According to r²SCAN on HSE06 geometries, the C–Na complex (C_O–Na_i) in low quartz (SiO2) (charge 0, spin 1/2, about C1 symmetry, nucleus: C with 3 Si at 1.82 to 1.85 Å, part of the defect and with the most spin) (remark: in a test radical the isotropic part was over 25% off the all-electron value) has a ¹³C Fermi contact term a of 116 MHz and a dipolar ¹³C hyperfine coupling constant T (A∥ = a_iso + 2T) of 69.4 MHz.

According to r²SCAN+rVV10, one CH4 molecule in GeSe2 in the amorphous state (energetically preferred site in one glass model, centered 3.61 Å from the nearest atom of the unperturbed network, closest approach H–Se at 3.09 Å) (remark: not checked against measurements; a learned potential made the glass) has a dissolution energy (referenced to the free gas, negative if favorable) of -0.30 eV and a ZPE correction to E_sol of 0.03 eV.

At the harmonic transition-state theory on optB88-vdW//rev-vdW-DF2 level, the reaction AlH2(Cp)* → AlH(Cp)* + H* on Al-terminated Ni2Al3(10-11) (remark: the same calculation in rev-vdW-DF2 missed its lab check on barriers) shows a log10 of the reverse rate coefficient in s⁻¹ per surface site at 300 °C, for unit coverages of the reacting species of 8.5 and a log10 of the reaction probability per incident gas molecule at 300 °C of 0.0.

At the r²SCAN on HSE06 geometries level, the F–N complex (F_O–N_O) in HfO2 in Pca21 (charge +1, spin 1/2, on the O site with 3 Hf at a mean 2.10 Å and the O site with 3 Hf at a mean 2.10 Å, about C1 symmetry, nucleus: Hf with 5 O at 2.03 to 2.20 Å, 1 N at 2.16 Å and 1 F at 2.34 Å, 2.16 Å from the atom with the most spin) (remark: the electron may be partly the host's own) shows an atomic spin population (Voronoi partitioning) of -0.009 electrons.

At the DFT (PBEsol) level, TiO2 in the rutile structure with Sr on 1 of the Ti sites and 1 O site left vacant in 12 formula units (lowest in energy of the configurations sampled, zero-stress P1 structure, undistorted rutile axes a ≤ b, monodomain at 0 K with strain held fixed) (remark: the same calculation in r2SCAN+rVV10 missed its lab check; the rutile cell is probably only metastable; the rutile cell is partly reconstructed; the rutile cell can't hold a distortion that may lower it; the cell is polar, so this may be a frozen ferroelectric's response; undoped rutile TiO2 comes out much too soft) shows a secant permittivity along b between ±1 MV/cm of 67.5, an electric-field-induced polarisation at 1 MV/cm along the stiffer of +b and −b of 5.75 μC/cm2, an ESD at 1 MV/cm along b (stiffer bias polarity) of 2.85 J/cm³, a P_ind along b at 1 MV/cm (softer field polarity) of 6.03 μC/cm2 and an ESD at 1 MV/cm along b (softer bias polarity) of 3.02 J/cm³.

At the DD-PBE0 on r²SCAN geometries level, an extra Ir atom in amorphous GeS2 (mean over cells' lowest sites) (remark: not checked against measurements; a learned potential made the glass; the guest binds to a flaw of the glass in some cells) shows a (+/0) defect level above the top of the valence band of 1.05 eV and a (0/−) defect level above the top of the valence band of 1.25 eV.

According to B3LYP-D4/C-PCM, the transition state in the aqueous cleavage of the Ge-Si bond of GeH3-SiH3 (a cluster model of SiGe) by water (helped by H3PO4) (3 further explicit waters, etchant at 1 mol/L, direct path with no adduct; at this point: Ge-O forms, Ge-Si breaks and 2 H transfers) has a Ge–Si distance to the leaving group of 3.048 Å, a magnitude of the imaginary vibrational frequency of 1306 cm-1, a d(Ge–O) of the forming bond of 2.041 Å and an angle of the bond being formed to the leaving-group bond of 165 deg.

According to HSE06 ΔSCF on r²SCAN geometries, the F–Hf complex (F_O–Hf_La) in A-La2O3 (charge +2, on the O site with 6 La at 2.73 Å, atom: F with 5 La at 2.64 to 2.76 Å, 6 O at 2.96 to 3.19 Å and 1 Hf at 3.24 Å, part of the defect) (remark: such values missed their lab check, which had only other elements) has a F 1s binding energy minus that of fluorine substituting for oxygen in charge state +1 of -0.14 eV.

At the HSE06 hybrid DFT level, Ga-on-Hf substitutional defect near the amorphous HfO2/amorphous InGaZn4O7 heterointerface (0.4 Å deep in the a-HfO2 layer measured from interface 2, bonded to 7 O) (remark: one site in one model; a metastable level; involves a charge at which the stack's own anions bond to each other; this method missed its lab check) shows a (+1/0) charge transition level above the VBM of amorphous InGaZn4O7 of 2.03 eV, a trap depth below the conduction band of amorphous InGaZn4O7, +1/0 transition of 0.44 eV, a (+1/0) charge transition level above the VBM of amorphous HfO2 of 2.04 eV and a trap depth below the conduction band of amorphous HfO2, +1/0 transition of 3.51 eV.

At the harmonic transition-state theory on RPBE//rev-vdW-DF2 level, SiH4* → SiH3* + H* on Mo(321) precovered with 10.8 F/nm² (surface cell area 1.11 nm²) (remark: the saddle has no imaginary mode on a rigid slab; the layer rearranges into a higher form than its reference, and a lower one may exist) shows a log₁₀ of the reaction probability per gas-surface collision at 300 °C, without blocking by the layer of -6.0.

According to PW6B95-D3(BJ)//ωB97X-D3(BJ), Ni(CH2CHCH2)2 + PH3 → Ni(CH2CHCH2)(PH2) + CH3CHCH2 (gas-phase protonolysis) (remark: the same calculation in ωB97M-V missed its lab check on transition metals' reaction enthalpies) has a 298 K reaction enthalpy of 62.3 kJ/mol.

At the HSE06 hybrid DFT level, substitutional Au on the In site in InP (charge +1, spin 3/2, about Td symmetry, nucleus: Au with 4 P at 2.45 to 2.46 Å, part of the defect and with the most spin) (remark: transition-metal guests' couplings missed their lab check; the ground state is unsure; the orbital term is left out, and may be large) shows a ¹⁹⁷Au Fermi contact term a_iso of -62.8 MHz and a ¹⁹⁷Au anisotropic hyperfine coupling b (A∥ = a + 2b) of 0.00 MHz.

At the PBEsol ΔSCF on r²SCAN+rVV10 geometries level, a Cl atom (in Cl2S, which has no bond to the surface; bonded to S; one of 2 alike) of reacted SOCl2 (split into Cl2S (with no bond to the surface) and O (on Si)) on Si(100)-(2×1), with one Cl on each dimer atom (coverage 0.85 per nm²) (remark: not checked against measurements; other products may be lower; less sure, as electrons probably drifted into a level that the hole pulls down) shows a chemical shift ΔEb of the chlorine 2p3/2 binding energy relative to chlorine bonded to sulfur in SOCl2 vapour of -1.15 eV.

At the r²SCAN+rVV10 level, a shorted parallel-plate capacitor made of (0001)-oriented WZ Al0.67Sc0.33N and (111)-oriented, silicon-terminated CoSi2 electrodes (8 cation planes thick, ordered alloy with zigzag chains of the rarer cation, fluorite-type CoSi2 strained to fit the film, abrupt single-domain model, polarized from bottom to top, with one N vacancy in the outermost layer at the bottom interface, one per 83 Å², neutral cell, planes counted from the interface that the polarization points away from) (remark: not checked against measurements; an electrode reconstructed) shows an avg. cation Bader charge, cation plane no. 7 of 2.23 e and an avg. cation Bader charge, cation plane no. 8 of 2.15 e.

According to HSE06 on r²SCAN geometries, a Zn atom (bonded to 3 O; to 4 O without the defect; 1.51 Å from the defect) at an O vacancy (charge 0; the missing O was bonded to 4 Zn; nearest metals Zn at 1.5 Å, Zn at 1.5 Å, Zn at 1.9 Å, Zn at 2.4 Å and Zn at 3.4 Å) in amorphous Ga-Zn oxide (Ga:Zn = 1:5) (remark: such values missed their lab check; a learned potential made the glass) has a ⁶⁷Zn quadrupole coupling constant (C_Q) of 12.4 MHz.

According to RPBE//rev-vdW-DF2, the reaction Mo(C6H6)2(g) + 4 SiH2I2(g) → MoSi2(s) + 2 C6H6(g) + 2 SiI4(g) + 4 H2(g) (remark: this method missed its lab check, putting depositions too far uphill) has a reaction energy from total electronic energies of -2.97 eV, a reaction free energy at 200 °C with each gas at 1 bar of -4.40 eV, a reaction free energy at 300 °C with each gas at 1 bar of -4.67 eV and a reaction free energy at 400 °C with each gas at 1 bar of -4.95 eV.